Calculated properties

At the DFT (PBEsol) level, La3NbO7 (space group Cmcm) (+0.8% uniaxial strain along [010]) shows an elastic strain energy of 0.322 meV/atom and a σ_uniaxial (tensile > 0) of 1.095 GPa.

According to r2SCAN+D3(BJ), orthorhombic ZrSnTe4 (space group Cmc21, No. 36) (under uniaxial strain of +0.75% in the [010] direction) has an elastic strain energy of 0.113 meV/atom and a σ_uniaxial (tensile > 0) of 0.173 GPa.

According to PET-MAD-S 1.6 (machine-learned potential), L12 Pt3Ag (under uniaxial strain of +2.25% in the [111] direction) has an elastic strain energy of 4.040 meV/atom and a σ_uniaxial (tensile > 0) of 3.628 GPa.

According to SevenNet-l3i5 (machine-learned potential), monoclinic Mo2Cr2C3 (space group C2/m, No. 12) (uniaxial strain ∥ [010]: +1.5%, transverse dimensions constant) has an elastic strain energy of 1.920 meV/atom and a σ_uniaxial (tensile > 0) of 3.741 GPa.

At the PET-OMat-S (machine-learned potential) level, PtTe2 (space group P-3m1) (+2% biaxial strain in the (0001) plane, other dimensions held) shows an elastic strain energy of 11.67 meV/atom and an average in-plane stress (σxx + σyy)/2 (tensile > 0) of 3.445 GPa.

According to PET-OMAD-S (machine-learned potential), trigonal Al2TeO6 (space group P-31m, No. 162) ((11-20) biaxial strain, ε = +3%) has an elastic strain energy of 21.66 meV/atom and an average in-plane stress (σxx + σyy)/2 (tensile > 0) of 11.45 GPa.

According to PET-MAD-S 1.6 (machine-learned potential), orthorhombic Hf3NbO8 (space group Cmmm, No. 65) (under uniaxial strain of +3% in the [010] direction) has an elastic strain energy of 16.52 meV/atom and a σ_uniaxial (tensile > 0) of 16.24 GPa.

According to PET-OMat-S (machine-learned potential), trigonal KAgPtF6 (space group P312, No. 149) ((0001) biaxial strain, ε = +2%) has an elastic strain energy of 2.233 meV/atom and an average in-plane stress (σxx + σyy)/2 (tensile > 0) of 1.035 GPa.

At the MACE-MPA-0 (machine-learned potential) level, Co2Pt2PdNi (space group P4mm) (+1.5% biaxial strain in the (001) plane) shows an elastic strain energy of 4.106 meV/atom and an average in-plane stress (σxx + σyy)/2 (tensile > 0) of 3.222 GPa.

At the PET-OMAD-S (machine-learned potential) level, monoclinic RuAsSe (space group P21, No. 4) ((001) biaxial strain, ε = +2%) shows an elastic strain energy of 13.36 meV/atom and an average in-plane stress (σxx + σyy)/2 (tensile > 0) of 5.949 GPa.

At the r2SCAN meta-GGA level, orthorhombic Mg2ZnAs2 (space group Ibam, No. 72) (under uniaxial strain of -3% in the [001] direction) shows an elastic strain energy of 2.657 meV/atom and a σ_uniaxial (tensile > 0) of -1.508 GPa.

According to SCAN+rVV10, Po3AsP (space group P2/c) (+2.25% biaxial strain in the (100) plane, other dimensions held) has an elastic strain energy of 9.108 meV/atom and an average in-plane stress (σxx + σyy)/2 (tensile > 0) of 2.394 GPa.

According to SevenNet-l3i5+D3(BJ) (machine-learned potential), Hf3PtSe8 (space group P1) (-3% biaxial strain in the (001) plane, other dimensions held) has an elastic strain energy of 14.40 meV/atom and an average in-plane stress (σxx + σyy)/2 (tensile > 0) of -3.737 GPa.

At the GFN1-xTB (tight binding) level, Ru (space group Fm-3m) (-0.5% biaxial strain in the (111) plane) shows an elastic strain energy of 0.859 meV/atom and an average in-plane stress (σxx + σyy)/2 (tensile > 0) of -2.742 GPa.

At the PET-OMat-S (machine-learned potential) level, orthorhombic TiWMoCo (space group Imm2, No. 44) (under uniaxial strain of +1% in the [010] direction) shows an elastic strain energy of 0.764 meV/atom and a σ_uniaxial (tensile > 0) of 1.696 GPa.

At the MACE-MPA-0 (machine-learned potential) level, cubic MoFe4Au (space group F-43m, No. 216) ((001) biaxial strain, ε = -2%) shows an elastic strain energy of 10.21 meV/atom and an average in-plane stress (σxx + σyy)/2 (tensile > 0) of -6.652 GPa.

According to DFT (PBEsol), trigonal SrMgAg2In2 (space group P-3m1, No. 164) (biaxially strained by +1% in the (0001) plane, cell otherwise fixed) (remark: doubtful) has an elastic strain energy of 2.206 meV/atom.

According to r2SCAN meta-GGA, Ga6AlAs6Sb (space group R3m) (+3% biaxial strain in the (11-20) plane, other dimensions held) has an elastic strain energy of 20.38 meV/atom and an average in-plane stress (σxx + σyy)/2 (tensile > 0) of 4.405 GPa.

According to MEAM (force field), monoclinic CoNi2 (space group C2/m, No. 12) (under uniaxial strain of -1% in the [010] direction) has an elastic strain energy of 0.571 meV/atom and a σ_uniaxial (tensile > 0) of -1.652 GPa.

According to PET-OMat-S (machine-learned potential), triclinic KPH (space group P1, No. 1) (uniaxial strain ∥ [100]: +3%, transverse dimensions constant) (remark: doubtful: this method may have relaxed the cell to another structure than the given one) has an elastic strain energy of 1.554 meV/atom and a σ_uniaxial (tensile > 0) of 0.571 GPa.

According to CHGNet 0.3.0 (machine-learned potential), orthorhombic RuSb (space group Pnma, No. 62) ((010) biaxial strain, ε = +1.6%) (remark: doubtful: it relaxed to a cell whose proportions differ from the given one's by over 8%) has an elastic strain energy of 1.874 meV/atom and an average in-plane stress (σxx + σyy)/2 (tensile > 0) of 1.008 GPa.

At the r2SCAN+D4 level, trigonal Ga3Al3P4N2 (space group P3m1, No. 156) ((11-20) biaxial strain, ε = -3.6%) shows an elastic strain energy of 34.17 meV/atom and an average in-plane stress (σxx + σyy)/2 (tensile > 0) of -9.333 GPa.

At the r2SCAN meta-GGA level, trigonal TiMnCrO6 (space group P312, No. 149) (applied [0001]–[1-100] shear of +2.4%) (remark: not the ground state; doubtful: the cells may differ in a second way, such as a distortion that only some of them made, so their differences needn't come from the stated change) shows an elastic strain energy of -2.400 meV/atom and a shearing stress of 1.959 GPa.

According to PET-MAD-S 1.6 (machine-learned potential), orthorhombic KNi2Sb2P2 (space group Immm, No. 71) (applied [010]–[001] shear of +1.5%) has an elastic strain energy of 0.239 meV/atom and a shearing stress of 0.239 GPa.